First-principles data

ordered ZnSiSb0.5As1.5 [C2, No. 5] was studied in r2SCAN's bands fitted to HSE06's (with spin-orbit coupling), where its SOC-included HSE06 gap of the input bands equals 1.28 eV.

BeCdS2 [I-42d, No. 122] was studied in r2SCAN+rVV10, where its volume per atom equals 19 Å³ per atom.

Within DFT-r2SCAN, MoB [I4_1/amd, No. 141] is found to have a ρph(300 K) along the best-conducting direction (r2SCAN) of 12.17 uOhm cm, a resistivity ratio of the least conductive to the most conductive direction at the r2SCAN level of 1.36, a phonon contribution to the resistivity at 77 K (Ziman formula, r2SCAN meta-GGA) of 1.05 uOhm cm, a temperature coefficient of the phonon-limited resistivity at 300 K in r2SCAN of 0.431 % per K, a r2SCAN Drude scattering time τ at 300 K of 11.8 fs and an intraband plasma energy at the r2SCAN level of 5.57 eV.

OsSbTe [P2_1/c, No. 14] was studied in DFT-HSE06, where its calculated energy band gap equals 1.7 eV.

Within DFT-r2SCAN, TlZr3N [Cmcm, No. 63] is found to have a ρ of 8.75 g/cc, a formation energy ΔEcp relative to the most competing phases of -51 meV/atom, a cohesive energy (E_coh) of 5.76 eV atom⁻¹ and a density of states at the Fermi level of 0.47 per eV per atom.

Within r2SCAN+DMFT at 600 K with a fixed double counting, Sn6Mn6Sm [P6/mmm, No. 191] is found to have a sensitivity of the electrical resistivity to a factor-of-ten decrease in the assumed scattering rate of 1 %, a DMFT power factor in the paramagnetic state at 600 K of 0.0 μW/(cm K²) and a paramagnetic-state electron thermal conductivity at 600 K from dynamical mean-field theory of 6.9 W/(m K).

Within r2SCAN+U, Zn3Ni3(AsO4)4 [P21/c] is found to have a ρ of 4.95 g/cc and a formation energy ΔEcp relative to the most competing phases of 49 meV/atom.

FeCu5O8 [F-43m, No. 216] was studied in r2SCAN+U, where its incompressibility equals 186 GPa.

Within DFT-r2SCAN, the (210) surface of Ti3Pt [Pm-3n] is found to have a surface energy of 2.2 J/m².

Within DFT-r2SCAN, the (10-10) InCu4Mn surface [P6_3mc, No. 186] is found to have a surface energy of 1.4 J/m².

the (011) NiCa2TeO6 surface [P2_1/c, No. 14] was studied in r2SCAN+U, where its surface energy equals 1.3 J/m².

the (011) Er2GeSi2 surface [Immm, No. 71] was studied in DFT-r2SCAN (remark: perhaps lowered by a distortion), where its surface energy equals 0.9 J/m².